Crystal; Symmetry; System; Theory; Remark; Relative energy of the site coordinated by 1 P, 0.2 Å from the fault centre towards the cation-terminated face [eV]; Relative energy of the site coordinated by 1 P, 3.6 Å from the fault centre towards the cation-terminated face [eV]
indium phosphide (InP); F-43m; hydrogen interstitial at a coherent twin boundary (CTB) lying on (111), rotation-type twin boundary, +1 charge state, with respect to its preferred bulk site on the energetically favored side of the polar interface; PBEsol on rescaled r²SCAN geometries (VASP); "not checked against measurements; a relaxation didn't converge; uncertain by about 0.005 eV from the potential step across the fault"; -0.017; -0.033